Calculated properties

At the DFT-r2SCAN level, Cu4AgBe3 (P4/mmm) (spin-orbit: if heavy) shows a logarithmic mean energy of the phonons that couple of 23.6 meV and a product of λ and the phonons' mean square energy in r2SCAN, with any correction for spin-orbit coupling of 372 meV².
According to DFT-r2SCAN, Li2Ta3S6 (P63/mcm) has a logarithmic mean energy of the phonons that couple of 17.8 meV, a London penetration depth without defects in r2SCAN of 94 nm, a coherence length without defects in r2SCAN of 694 nm and a product of λ and the phonons' mean square energy in r2SCAN of 225 meV².
At the DFT-PBEsol level, Sc2Mg2O (Fd-3m) shows a logarithmic mean energy of the phonons that couple of 19.6 meV and a product of λ and the phonons' mean square energy of 105 meV².
According to DFT-PBEsol, Sc6O5N (P-3m1) has a logarithmic mean energy of the phonons that couple of 29.8 meV, a London penetration depth without defects of 44 nm, a coherence length without defects of 70 nm, a spread of the superconducting gap over the Fermi surface of 51 % and a product of λ and the phonons' mean square energy of 820 meV².
According to DFT-PBEsol, HfTi₂TaN₄ (No. 139) has a logarithmic mean energy of the phonons that couple of 21.7 meV, a London penetration depth without defects of 34 nm, a coherence length without defects of 25 nm, a spread of the superconducting gap over the Fermi surface of 37 % and a product of λ and the phonons' mean square energy of 1169 meV².
At the DFT-PBEsol level, hexagonal Laves phase MoBe₂ shows a logarithmic mean energy of the phonons that couple of 37.9 meV, a London penetration depth without defects of 59 nm, a coherence length without defects of 1318 nm and a product of λ and the phonons' mean square energy of 816 meV².
At the DFT-r2SCAN level, Sm3Bi4 (P4/nmm) shows a logarithmic mean energy of the phonons that couple of 6.2 meV, a London penetration depth without defects in r2SCAN of 104 nm, a coherence length without defects in r2SCAN of 45 nm, a spread of the superconducting gap over the Fermi surface in r2SCAN of 87 % and a product of λ and the phonons' mean square energy in r2SCAN of 74 meV².
According to DFT-r2SCAN, LiBaC₁₂ (No. 191) (spin-orbit: if heavy) has a logarithmic mean energy of the phonons that couple of 50.5 meV, a London penetration depth without defects in r2SCAN, with any correction for spin-orbit coupling of 41 nm, a coherence length without defects in r2SCAN, with any correction for spin-orbit coupling of 1563 nm and a product of λ and the phonons' mean square energy in r2SCAN, with any correction for spin-orbit coupling of 4767 meV².
At the DFT-PBEsol level, Co₃BeSi₄ (No. 166) shows a logarithmic mean energy of the phonons that couple of 26.2 meV, a London penetration depth without defects of 48 nm, a coherence length without defects of 2658 nm and a product of λ and the phonons' mean square energy of 371 meV².
According to DFT-PBEsol, TmTa5B12 (Pmmm) has a logarithmic mean energy of the phonons that couple of 26.7 meV, a London penetration depth without defects of 40 nm, a coherence length without defects of 168 nm, a spread of the superconducting gap over the Fermi surface of 53 % and a product of λ and the phonons' mean square energy of 1206 meV².
According to DFT-r2SCAN, Pd4Be7Si (P-3m1) (spin-orbit: if heavy) has a logarithmic mean energy of the phonons that couple of 17.9 meV, a London penetration depth without defects in r2SCAN, with any correction for spin-orbit coupling of 53 nm, a coherence length without defects in r2SCAN, with any correction for spin-orbit coupling of 472 nm, a spread of the superconducting gap over the Fermi surface in r2SCAN, with any correction for spin-orbit coupling of 59 % and a product of λ and the phonons' mean square energy in r2SCAN, with any correction for spin-orbit coupling of 619 meV².
At the DFT-PBEsol level, ZrNb₇ (No. 229) shows a logarithmic mean energy of the phonons that couple of 12.2 meV, a London penetration depth without defects of 38 nm, a coherence length without defects of 14 nm, a spread of the superconducting gap over the Fermi surface of 17 % and a product of λ and the phonons' mean square energy of 350 meV².
According to DFT-r2SCAN, Y₂Sc₂Zr₂BeB₁₁ (No. 187) (spin-orbit: if heavy) has a logarithmic mean energy of the phonons that couple of 44.4 meV, a London penetration depth without defects in r2SCAN, with any correction for spin-orbit coupling of 52 nm, a coherence length without defects in r2SCAN, with any correction for spin-orbit coupling of 766 nm, a spread of the superconducting gap over the Fermi surface in r2SCAN, with any correction for spin-orbit coupling of 323 % and a product of λ and the phonons' mean square energy in r2SCAN, with any correction for spin-orbit coupling of 1147 meV².
According to DFT-PBEsol, rock-salt InSe has a logarithmic mean energy of the phonons that couple of 9.1 meV, a London penetration depth without defects of 42 nm, a coherence length without defects of 79 nm, a spread of the superconducting gap over the Fermi surface of 22 % and a product of λ and the phonons' mean square energy of 118 meV².
According to DFT-r2SCAN, LiC₅ (No. 65) (spin-orbit: if heavy) has a logarithmic mean energy of the phonons that couple of 92.5 meV, a London penetration depth without defects in r2SCAN, with any correction for spin-orbit coupling of 38 nm, a coherence length without defects in r2SCAN, with any correction for spin-orbit coupling of 1004 nm, a spread of the superconducting gap over the Fermi surface in r2SCAN, with any correction for spin-orbit coupling of 16 % and a product of λ and the phonons' mean square energy in r2SCAN, with any correction for spin-orbit coupling of 6674 meV².
According to DFT-r2SCAN, Ti₃MoC₄ (No. 65) (spin-orbit: if heavy) has a logarithmic mean energy of the phonons that couple of 29.8 meV, a London penetration depth without defects in r2SCAN, with any correction for spin-orbit coupling of 55 nm, a coherence length without defects in r2SCAN, with any correction for spin-orbit coupling of 40 nm, a spread of the superconducting gap over the Fermi surface in r2SCAN, with any correction for spin-orbit coupling of 79 % and a product of λ and the phonons' mean square energy in r2SCAN, with any correction for spin-orbit coupling of 1426 meV².
At the DFT-r2SCAN level, LiB2C2 (Pnnm) (spin-orbit: if heavy) shows a logarithmic mean energy of the phonons that couple of 51.8 meV, a London penetration depth without defects in r2SCAN, with any correction for spin-orbit coupling of 57 nm, a coherence length without defects in r2SCAN, with any correction for spin-orbit coupling of 20 nm, a spread of the superconducting gap over the Fermi surface in r2SCAN, with any correction for spin-orbit coupling of 120 % and a product of λ and the phonons' mean square energy in r2SCAN, with any correction for spin-orbit coupling of 4454 meV².
At the DFT-r2SCAN level, rock-salt ScSe (No. 225) (spin-orbit: if heavy) shows a logarithmic mean energy of the phonons that couple of 8.0 meV, a London penetration depth without defects in r2SCAN, with any correction for spin-orbit coupling of 51 nm, a coherence length without defects in r2SCAN, with any correction for spin-orbit coupling of 31 nm and a spread of the superconducting gap over the Fermi surface in r2SCAN, with any correction for spin-orbit coupling of 62 %.
According to DFT-PBEsol, Sc₄Ir₈GaAl₂Sn (No. 123) has a logarithmic mean energy of the phonons that couple of 12.6 meV and a product of λ and the phonons' mean square energy of 98 meV².
According to DFT-PBEsol, LiPdH2 (I41/amd) has a logarithmic mean energy of the phonons that couple of 53.9 meV, a London penetration depth without defects of 43 nm, a coherence length without defects of 1253 nm and a product of λ and the phonons' mean square energy of 2292 meV².
At the DFT-r2SCAN level, Li4IrN2 (P63/mmc) shows a logarithmic mean energy of the phonons that couple of 28.5 meV and a product of λ and the phonons' mean square energy in r2SCAN of 279 meV².
According to DFT-r2SCAN, Ti (No. 166) (spin-orbit: if heavy) has a logarithmic mean energy of the phonons that couple of 18.0 meV, a London penetration depth without defects in r2SCAN, with any correction for spin-orbit coupling of 63 nm, a coherence length without defects in r2SCAN, with any correction for spin-orbit coupling of 25 nm, a spread of the superconducting gap over the Fermi surface in r2SCAN, with any correction for spin-orbit coupling of 35 % and a product of λ and the phonons' mean square energy in r2SCAN, with any correction for spin-orbit coupling of 355 meV².
According to DFT-r2SCAN, Nb₄As₃N (No. 194) (spin-orbit: if heavy) has a logarithmic mean energy of the phonons that couple of 17.8 meV, a London penetration depth without defects in r2SCAN, with any correction for spin-orbit coupling of 88 nm, a coherence length without defects in r2SCAN, with any correction for spin-orbit coupling of 398 nm, a spread of the superconducting gap over the Fermi surface in r2SCAN, with any correction for spin-orbit coupling of 104 % and a product of λ and the phonons' mean square energy in r2SCAN, with any correction for spin-orbit coupling of 293 meV².
At the DFT-r2SCAN level, Ti₃NbC₂N₂ (No. 166) (spin-orbit: if heavy) shows a logarithmic mean energy of the phonons that couple of 34.5 meV, a London penetration depth without defects in r2SCAN, with any correction for spin-orbit coupling of 40 nm, a coherence length without defects in r2SCAN, with any correction for spin-orbit coupling of 61 nm, a spread of the superconducting gap over the Fermi surface in r2SCAN, with any correction for spin-orbit coupling of 37 % and a product of λ and the phonons' mean square energy in r2SCAN, with any correction for spin-orbit coupling of 1285 meV².